DFT results

formula	system	theory	remark	mean O 1s core-level binding-energy shift over 24 sites (relative to the O mean in the defect-free film) [eV]	XPS binding-energy shift of O 1s from the oxygen average in the defect-free film (lowest value among 24 sites) [eV]	O 1s core-level binding energy shift relative to the O average in the defect-free film (maximum over 24 sites) [eV]	average O 1s binding energy of the 3 sites bonded to 1 Ga and 2 Zn minus the average for O in the defect-free film [eV]	average O 1s binding energy of the 3 sites bonded to 2 In and 1 Zn minus the average for O in the defect-free film [eV]	O 1s BE shift vs. the defect-free film's O mean (average of the 6 sites with 1 In, 1 Ga, and 1 Zn nearest neighbors) [eV]
amorphous InGaZnO4 of low density (4.75 g/cm³)	O atom (of those within 4 Å) whose 1s level changes most at an O vacancy holding one H (charge -1; with two electrons trapped on metals)	LAK ΔSCF on r2SCAN geometries	not checked against measurements; a learned potential made the glass; without the cell's charged background, about 0.2 eV higher per unit of positive charge; some sites may ionize in a larger cell; some sites aren't minima in HSE06; some sites include a lasting rearrangement of the glass; most sites are probably less stable than at charge +1	-0.65	-1.40	0.18	-0.57	-1.29	-0.63